Simulation summary

| crystal | symmetry | case | functional | remark | result |
|---|---|---|---|---|---|
| Tl2CdTiTe4 | I-42m | (110) surface | r2SCAN+rVV10 | - | ionization potential 5.02 eV |
| PbSnNb2S4 | P3m1 | - | DFT-r2SCAN | - | formation energy -0.93 eV per atom |
| Ni11V8O32 | P-1 | - | r2SCAN+U | - | shear modulus 65 GPa; Young's modulus 168 GPa |
| PtTlPb | P4/nmm | - | r2SCAN+rVV10 | - | shear modulus 22 GPa; Young's modulus 60 GPa |
| PaCu2Si2 | I4/mmm | - | DFT-r2SCAN | the magnetic order is undecided | net magnetic moment 0.07 μB per atom |
| ZrNi4Cd | F-43m | (110) facet, spin polarization neglected | DFT-r2SCAN | - | work function 4.21 eV |
| V2OF8 | P-1 | - | r2SCAN+U+rVV10 | - | net magnetic moment 0.00 μB per atom |
| Ag3VTe4 | P-43m | - | DFT-r2SCAN | - | formation energy -0.21 eV per atom |
| GaVI2Br | Pnma | - | r2SCAN+rVV10 | - | density 4.96 g/cm³; energy above competing phases 60 meV/atom; cohesive energy 3.18 eV/atom |
| KGe3P3 | C2/m | - | r2SCAN+rVV10 | - | volume 23.5 Å³ per atom |
| L12 Pd3Ag | - | (221) facet | DFT-r2SCAN | - | work function 4.80 eV |
| Fe2Al2Ge | C2/m | (010) surface | DFT-r2SCAN | - | work function 4.55 eV |